formula	case	method	remark	ground-state q_Bader(O) [e]	q_Bader(O) with the core hole (hole charge included) [e]
bare (110)-oriented surface of rutile-structured TiO2	surface O atom (bonded to 2 Ti, and to Al of the adsorbate; level with the adsorbate-free surface's top heavy atom; one of 2 alike) beside the adsorbed product of the step AlMe3 → AlMe2* + Me*, coverage 0.87 per nm²	r2SCAN on r2SCAN+rVV10 geometries	the product may have lower forms	-1.30	-0.82
ZrO2(-111) (monoclinic, clean surface)	surface O atom (bonded to 3 Zr, and to Sn of the adsorbate; 0.4 Å below the adsorbate-free surface's top heavy atom) beside intact adsorbed Sn(NMe2)4, coverage 0.75 per nm²	r2SCAN on r2SCAN+rVV10 geometries	-	-1.37	-0.85